Computed values

At the r2SCAN level, neutral antisite aluminum on the germanium sublattice in Al4Ge2Y3 (P31m, No. 157) (periodic cell with 27 atoms) (remark: doubtful: the average over energy may be far from the value at the Fermi level itself, and can even change the other way) shows a mean density of states in a window of roughly ±0.4 eV centred on E_F of 0.400 states/eV per atom.
According to PBEsol, antimony at the magnesium position in H5MgRb3 (I4/mcm, No. 140) (substitution level 1/4) has a total spin magnetic moment of the cell of 1 μB and a maximum site-projected spin moment of 0.204 μB.
At the HSE06 level, a (110) surface slab of Fe2RhZr3 (film thickness ~9 Å, {110}-oriented with respect to the parent cubic axes, Ni in place of the outermost Fe) shows a computed bandgap energy of 0.00 eV.
According to HSE06, a (1 1 0)-oriented AgTi4Zn surface (P4/mmm, No. 123) (d_slab = 4.2 Å) has an E_vac − E_F of 4.07 eV.